Compound; Case; Theory; Remark; Result
α-cristobalite SiO2(101) with 4.9 single silanols per nm²; "band of the Si-O stretch of OH bonded to Si (mixed with the bend of OH bonded to Si; motion of the slab's own bonds; the 3rd highest in wavenumber of 3 such; one mode per cell) at the reacting site after the step O-H* + SiPh(OMe)3 → O-SiPh(OMe)2* + MeOH, 1.6 nm² cell"; rev-vdW-DF2; "not checked against measurements; the product may have lower forms"; IR intensity per cell from the dynamic dipole normal to the surface 41 km/mol
fluorinated (111)-oriented bixbyite In2O3 surface with 3.4 μ-F per nm²; "surface O atom (bonded to H and 3 In; 0.9 Å below the adsorbate-free surface's top heavy atom) beside reacted hexafluoroacetylacetone (enol) (split into C5HF6O2 (on In) and H (on O)), adsorbed at an areal density of 0.56/nm²"; r2SCAN+rVV10; other products may be lower; "d(O–H) 0.97 angstrom; minimum O–In bond length 2.19 angstrom; largest bonded O–In distance 2.32 angstrom"
an O vacancy in amorphous In-Ga-Zn oxide (In:Ga:Zn = 2:1:3); mean over sites; HSE06 + transition-state theory with r2SCAN prefactors; "a learned potential made the glass; not checked against measurements"; "base-10 logarithm of the transition-state-theory rate (per second) for the lowest-barrier vacancy hop, q = +2, 100 °C 4.5; base-10 logarithm of the transition-state-theory rate (per second) for the lowest-barrier vacancy hop, q = +2, 250 °C 6.9"
gaseous Si(OH)3(OEt); name: ethoxytrihydroxysilane; binary-encounter-Bethe (BEB) theory on Hartree-Fock orbitals with an ωB97M-V threshold; this method missed its lab check; maximum total electron ionization cross section σ_max 13.9 Å²